Calculated properties

Crystal & Case & Theory & Remark & Reaction enthalpy at 298 K [kJ/mol] \\
\hline
gas-phase reaction Al(CH3CH(CH2)CH3)2(acac) → Al(CH3CH(CH2)CH3)(acac)(CH3) + CH3CHCH2 & acac: acetylacetonate & CCSD(T)//PBE0-D3(BJ) & not checked against measurements & 78.2 \\
gas-phase reaction Rh(CH2CHCH2)(CO)2 → Rh(CO)2 + CH2CHCH2 & - & rev-vdW-DF2//PBE0-D3(BJ) & not checked against measurements & 319.0 \\